Nd4O5Se (P-3m1) | DFT-r2SCAN (remark: 4f moments left out) | magnetization M: 0.00 Bohr magnetons per atom
PbTiO₄ (lead titanium oxide) (Cmmm, No. 65) | r²SCAN+rVV10 | magnetization M: 0.00 Bohr magnetons per atom
Cs₂Sr₃Si₄Te₄O₂₄ (R-3, No. 148) | r²SCAN+rVV10 | magnetization M: 0.00 Bohr magnetons per atom
Hg3AsS4Cl (P63mc) | r²SCAN+rVV10 | magnetization M: 0.00 Bohr magnetons per atom